Simulation summary

| Compound | Symmetry | System | Functional | Result |
|---|---|---|---|---|
| ordered Ge0.2Si0.8C | Cm | keeping the TaSi4C5 lattice | rev-vdW-DF2 | theoretical lowest direct band-gap energy E_dir 3.238 eV |
| WSeO6 | P4/mmm | - | PET-OMAD-S (machine-learned potential) | lowest optical phonon frequency at Γ (imaginary shown as negative) -234.6 cm^-1 |
| Zr3Si3N8 | R3 | (0001) biaxial strain, ε = -1.5% | DFT (PBEsol) | hole effective mass (harmonic mean over directions) 1.456 mₑ; E_strain 5.897 meV atom⁻¹; average in-plane stress (σ_xx + σ_yy)/2 (tensile > 0) -5.379 GPa |
| NbCr3C4 | Pmmm | - | DFT (r2SCAN) | theoretical band gap 0.00 eV |